Computed values

Crystal; System; Method; Remark; Metal-ion effective charge averaged over its polar off-centering [e]
single layer of SnS-type SnSiSeTe with Si and Te in the upper sublayer and Sn and Se in the lower sublayer; relaxed from a polar start; DFT-PBEsol; "not checked against measurements; another form is lower than the polar one"; 7.0
single layer of SnS-type PbGeSSe with Ge and S in the upper sublayer and Pb and Se in the lower sublayer; relaxed from a polar start; DFT-r2SCAN; not checked against measurements; 4.0